{"formula": "Al(CH3CH(CH2)CH3)3 adsorbed on Al-terminated θ-CuAl2(001) precovered with 5.5 I per nm²", "case": "surface cell area 1.83 nm²", "xc": "rev-vdW-DF2", "remark": "this method missed its lab check on clean surfaces; it may split as it lands; the search may have missed a lower arrangement of the layer", "ΔE_ads (negative for stable adsorption) [eV]": -0.83}
{"formula": "Ru(cymene)(tmm) adsorbed on Ru(0001) precovered with 7.5 NH per nm²", "case": "1.59 nm² cell, cymene: p-cymene, tmm: trimethylenemethane", "xc": "RPBE//rev-vdW-DF2", "remark": "the same calculation in rev-vdW-DF2 missed its lab check on clean surfaces; the layer has a lower arrangement that the search missed", "ΔE_ads (negative for stable adsorption) [eV]": 0.44}
{"formula": "Zr(NEtMe)4 adsorbed on GaN(0001), with NH2 on three in four of the top Ga atoms and NH3 on the rest", "case": "coverage 0.95 per nm², intact", "xc": "rev-vdW-DF2//r²SCAN+rVV10", "remark": "not checked against measurements; the slab has an unscreened polarization field", "binding energy to the surface (negative if bound) [eV]": -0.81}
{"formula": "HI adsorbed on Rh(111) precovered with 1.9 (Cp) per nm²", "case": "1.57 nm² cell", "xc": "optB88-vdW//rev-vdW-DF2", "remark": "the same calculation in rev-vdW-DF2 missed its lab check on clean surfaces", "ΔE_ads (negative for stable adsorption) [eV]": -0.64}
{"formula": "HNMe2 adsorbed on bare 4H-SiC(11-20)", "case": "0.93 intact molecules per nm²", "xc": "RPBE-D3//r²SCAN+rVV10", "remark": "the same calculation in r2SCAN+rVV10 missed its lab check", "binding energy to the surface (negative if bound) [eV]": -2.10}
{"formula": "cyclo-C(CH2CH3)CH2CH2CH2CH_ads at the Ir(100) surface", "xc": "RPBE//rev-vdW-DF2", "remark": "the same calculation in rev-vdW-DF2 missed its lab check", "ΔE_ads (negative for stable adsorption) [eV]": -0.14, "formation energy ΔEf with respect to gaseous CH4 and H2 [eV]": 6.65}
{"formula": "EtOH adsorbed on AlN(0001), with three F for every four top Al atoms", "case": "1.00 intact molecules per nm²", "xc": "HSE06-D3//r²SCAN+rVV10", "remark": "not checked against measurements; the slab has an unscreened polarization field; a bond of the surface opens", "binding energy to the surface (negative if bound) [eV]": -2.59}
{"formula": "EtOH adsorbed on α-quartz SiO2(10-10) with 7.6 vicinal silanols per nm²", "case": "coverage 0.76 per nm², intact", "xc": "RPBE-D3//r²SCAN+rVV10", "remark": "the same calculation in r2SCAN+rVV10 missed its lab check", "binding energy to the surface (negative if bound) [eV]": -0.67}
{"formula": "Ti(N(CH3)2)2Cl2 adsorbed on Al-terminated γ-TiAl(110) precovered with 6.6 H per nm²", "case": "surface cell area 1.37 nm²", "xc": "r²SCAN+rVV10//rev-vdW-DF2", "remark": "the same calculation in rev-vdW-DF2 missed its lab check on clean surfaces; the energy of spin polarization is rev-vdW-DF2's; the layer rearranges into a lower form than its reference; the slab's lower magnetic state isn't used", "ΔE_ads (negative for stable adsorption) [eV]": -2.85, "adsorption energy relative to that on the clean surface (positive = destabilized) [eV]": -0.34}
{"formula": "WOCl4 on Si-terminated tetragonal WSi2(112) in the presence of preadsorbed hydrogen (7.2 × 10¹⁴ atoms/cm²)", "case": "surface cell area 1.24 nm²", "xc": "rev-vdW-DF2", "remark": "this method missed its lab check on clean surfaces; the layer rearranges into a higher form than its reference, and a lower one may exist", "ΔE_ads (negative for stable adsorption) [eV]": -1.62}
{"formula": "Hdmap adsorbed on Al-terminated NiAl(100)", "case": "Hdmap: 1-dimethylamino-2-propanol", "xc": "optB88-vdW//rev-vdW-DF2", "remark": "the same calculation in rev-vdW-DF2 missed its lab check", "ΔE_ads (negative for stable adsorption) [eV]": -1.70, "formation energy with CH4(g), H2O(g), NH3(g) and H2(g) as reference species [eV]": 2.78}
{"formula": "MoO2Cl2 on the bare GaSb(110) surface", "case": "0.63 intact molecules per nm²", "xc": "r²SCAN+rVV10", "remark": "this method missed its lab check", "binding energy to the surface (negative if bound) [eV]": -1.30}